Task: estimate the rev-vdW-DF2 result for subsurface F interstitial in Cu(111) (weakest-bound F at 9.9 atoms/nm² (5/cell), most stable site at 2.15–4.3 Å depth, others still adsorbed) (remark: a host atom moved far off its site; metastable, as a structure with a displaced host atom lies lower).
Answer: F vib. freq. (fixed host, min. of 3 modes) 173 cm-1, intermediate frequency among the three frozen-host vibrational modes of the fluorine atom 204 cm-1 and largest of the three fluorine vibration frequencies in the rigid-lattice approximation 336 cm-1